DFT results

* Ti$_{5}$MoAl$_{10}$ [P4mm]: PBEsol V/N 15 A^3/atom